When GaAl<sub>2</sub>N<sub>2</sub>As(100) surface (space group I-4m2) (slab thickness = 6.8 Å) is calculated with PBEsol, the near-Fermi-level density of states (DOS, window half-width ≈ 0.2 eV) is 0.122 states/eV per atom. When the (11-20) surface of TiTaC (space group R3m) (7.7 Å film) is calculated with PBE, the near-Fermi-level density of states (DOS, window half-width ≈ 0.2 eV) is 0.881 states/eV per atom. We ran LDA on MnNiAlSi (space group F-43m) and found that its near-Fermi-level density of states (DOS, window half-width ≈ 0.2 eV) is 0.592 states/eV per atom, its average v<sub>F</sub> is 2.535 10⁵ m/s, its degree of spin polarisation around E<sub>F</sub> is 29.92 % and its maximum spin magnetic moment on a single atom is 0.210 μ_B. When ZrMoN<sub>2</sub>(11-20) surface (space group P-6m2) (slab thickness = 7.4 Å) is calculated with LDA, the near-Fermi-level density of states (DOS, window half-width ≈ 0.2 eV) is 0.716 states/eV per atom. When α-ZrSi(100) surface (space group Pnma) (slab thickness = 13.9 Å) is calculated with r2SCAN, the near-Fermi-level density of states (DOS, window half-width ≈ 0.2 eV) is 0.491 states/eV per atom. When CSi<sub>3</sub>(11-20) surface (space group P3m1) (slab thickness = 5.1 Å) is calculated with LDA, the near-Fermi-level density of states (DOS, window half-width ≈ 0.2 eV) is 0.508 states/eV per atom. When NaCl-type YBi is calculated with PBE, the near-Fermi-level density of states (DOS, window half-width ≈ 0.2 eV) is 0.150 states/eV per atom and the average v<sub>F</sub> is 6.967 10⁵ m/s. We ran PBE on the (001) surface of W2GeSi3 (space group Imma) (12.0 Å film) and found that its near-Fermi-level density of states (DOS, window half-width ≈ 0.2 eV) is 0.548 states/eV per atom.